{"formula": "initially bare rutile GeO2(110), after replacing 5.6 O per nm² by S", "case": "simulation cell with a 1.07 nm² cross-section parallel to the surface", "xc": "r²SCAN+rVV10", "remark": "a rebuilt layer, which a real surface needn't reach; from a provisional projection; sensitive to the slab's thickness", "⟨ICOHP⟩ of intact Ge–O back bonds, before modification, surface Ge sites taking up 1 added S [eV]": -5.70, "avg. ICOHP (Ge–O back bonds, intact), after modification, surface Ge bound to 1 added S [eV]": -5.59}